First-principles data

DFT-HSE06 run on CoRu2 [Cmcm], on the lattice of CoNi2 finished: calculated band gap = 0.00 eV
DFT-r2SCAN run on rhombohedral Li₃S₃TeV [R3m] finished: calculated band gap = 1.70 eV